Computed values

According to r²SCAN, a free-standing 0.76 nm thick (110) film of Cu (Fm-3m) (6 atomic layers) has a relaxed interlayer distance between layers 1 and 2 from the top of 1.137 angstrom, a relaxed interlayer distance between layers 2 and 3 from the top of 1.326 angstrom and a relaxed interlayer distance between layers 3 and 4 from the top of 1.236 angstrom.